First-principles data

HSE06 + SOC gives hole carriers in BiZnO₂F (P4mm, No. 99) a thermoelectric power (TEP) at 600 K with doping of 1e+18 per cubic centimetre of 667 uV/K, a thermoelectric power (TEP) at 600 K with doping of 1e+19 per cubic centimetre of 469 uV/K, a thermoelectric power (TEP) at 600 K with doping of 1e+20 per cubic centimetre of 270 uV/K and a thermoelectric power (TEP) at 600 K with doping of 1e+21 per cubic centimetre of 85 uV/K.
r²SCAN predicts that BaWTeO₅F₂ (P2₁/c, No. 14) has an average second-order on-site IFC of Ba atoms of 73 N/m, an average second-order on-site IFC of W atoms of 835 N/m, an average second-order on-site IFC of Te atoms of 409 N/m, an average second-order on-site IFC of O atoms of 250 N/m and an average second-order on-site IFC of F atoms of 97 N/m.
r²SCAN predicts that Na3AgS2 (Ibam) (at 300 K) has a median free path of the heat carriers of 22 nm, a v_median of heat-carrying phonons of 1.9 km/s and a median relaxation time τ of the heat carriers of 12 ps.
r²SCAN predicts that PrZnSbO (P4/nmm, No. 129) has a one-dimensional rms displacement of Pr atoms at 298 K of 0.084 angstrom, a one-dimensional rms displacement of Zn atoms at 298 K of 0.127 angstrom, a one-dimensional rms displacement of Sb atoms at 298 K of 0.107 angstrom and a one-dimensional rms displacement of O atoms at 298 K of 0.089 angstrom.